According to HSE06+D3, C20H16Br2 in P-1 (-0.75% biaxial strain in the (001) plane) has a theoretical smallest direct gap of 4.362 eV, an energy relative to the unstrained cell of 0.104 meV/atom and a mean in-plane stress, positive in tension of -0.137 GPa.
At the HISS level, C7H8N4Te in P21 (-3% biaxial strain in the (010) plane, other dimensions held) shows a theoretical smallest direct gap of 2.620 eV.